DFT results

- Ca2Ag2Te2ICl in C2/m, monoclinic: SevenNet-l3i5+D3(BJ) (machine-learned potential) (remark: doubtful: the cell and its end members may not have kept one structure) energy of mixing from CaAgTeI and CaAgTeCl in the R-3m structure 14.11 meV/atom
- Ca4Ag4Te4ICl3 in Cm, monoclinic: SevenNet-l3i5+D3(BJ) (machine-learned potential) (remark: doubtful: the cell and its end members may not have kept one structure) energy of mixing from CaAgTeI and CaAgTeCl in the R-3m structure 18.54 meV/atom